DFT results

With r2SCAN meta-GGA, we obtain for Hg2SeTe [Pmmn, #59] a ΔHf of -0.07 eV atom⁻¹. With GGA-PBEsol, we obtain for Ti4PtAg [P4/mmm, #123] a ΔHf of -0.38 eV atom⁻¹. With WC, we obtain for SrCd2F6 [P-31m, #162] a ΔHf of -2.82 eV atom⁻¹. Calculations on RbNa2H3 [Immm, #71] with RPA@r²SCAN yield a ΔHf of -0.30 eV atom⁻¹. Calculations on NbPd2Cu [P4/mmm, #123] with r2SCAN meta-GGA yield a ΔHf of -0.04 eV atom⁻¹. With DFT-LDA, we obtain for K2H6PbO6 [R-3, #148] (remark: doubtful: it includes the strain energy of another functional's geometry) a ΔHf of -1.48 eV atom⁻¹. Calculations on AgGaP2Se5S [P1] with DFT-LDA yield a ΔHf of -0.22 eV atom⁻¹. Calculations on Ca3HfZr2Sb6 [Cm, #8] with PET-MAD-S 1.6 (machine-learned potential) yield a ΔHf of -0.91 eV atom⁻¹.